Simulation summary

According to r2SCAN+rVV10 and r2SCAN, Cu2InGaTe2Se2 in C2 has a polaron-renormalized hole effective mass of 0.39 mₑ.

At the r2SCAN level, Sr2NbWN5 in Cmc21 shows a polaron-renormalized hole effective mass of 3.2 mₑ.

According to r2SCAN, AgZn2AlSe4 in I-42m has a polaron-renormalized hole effective mass of 0.82 mₑ.

At the r2SCAN+rVV10 and r2SCAN level, MgGa2Te2Se2 in C2 shows a polaron-renormalized hole effective mass of 0.51 mₑ.

According to r2SCAN+rVV10 and r2SCAN, MgCdSe2 in Cm has a polaron-renormalized hole effective mass of 1.0 mₑ.

According to r2SCAN, SrY2S4 in Pnma has a polaron-renormalized hole effective mass of 1.8 mₑ.

According to r2SCAN, ZnIn2GeN4 in I-42m has a polaron-renormalized hole effective mass of 1.3 mₑ.

According to r2SCAN, La4NS3Cl3 in P63mc has a polaron-renormalized hole effective mass of 3.1 mₑ.